According to LDA (VWN), Cs2SrZn2S4 (C2/m) has a calculated E_gap of 2.18 eV.

According to PBEsol+DMFT, Pt3Mn4 (R3) (at 20 GPa) (remark: not the ground state) has a calculated E_gap of 0.00 eV.

At the DFT-HSE06 level, SnPSe (Immm) shows a calculated E_gap of 0.00 eV.

At the PBEsol+DMFT level, Fe2Al3 (P-3m1) (on the lattice of Fe2Ga3) shows a calculated E_gap of 0.00 eV.

At the HISS level, C38H52N2S2 (P-1) shows a calculated E_gap of 2.76 eV.

At the DFT-HSE06 level, FeCo2PtN (P4/mmm) (at 3 GPa) shows a calculated E_gap of 0.00 eV.

At the DFT-HSE06 level, Ca2Nb2SnGe (Cmcm) shows a calculated E_gap of 0.00 eV.

At the DFT-HSE06 level, MgScIn6 (P4/mmm) shows a calculated E_gap of 0.00 eV.